According to DD-PBE0 on HSE06 geometries, a substitutional Ga atom adjacent to a substitutional Sn atom (Ga_{Si}–Sn_{Si}) in elemental silicon-I (charge 0, spin 1/2, about C3v symmetry, nucleus: Si with 4 Si at 2.35 to 2.36 Å, 5.97 Å from the atom with the most spin, mean of 3 alike) (remark: probably depends on the cell's size; the isotropic part lacks core polarization) has a ²⁹Si Fermi contact term of -6.34 MHz and a silicon-29 dipolar hyperfine coupling constant (A∥ − A_iso)/2 of -4.09 MHz.